DFT results

| crystal | case | theory | remark | forward barrier Ea,fwd, referenced to the adsorbed reactant [eV] | apparent activation energy relative to the gas-phase reactant [eV] | ETS(covered) − ETS(clean), both relative to the gas phase [eV] |
|---|---|---|---|---|---|---|
| the reaction Ru(EtCp)(dmpd)* → Ru(EtCp)* + dmpd* on Ru(10-15) precovered with 11.8 H per nm² | 1.69 nm² cell, dmpd: 2,4-dimethylpentadienyl | optB88-vdW//rev-vdW-DF2 | the same calculation in rev-vdW-DF2 missed its lab check on clean surfaces' barriers | 0.45 | -2.31 | 1.28 |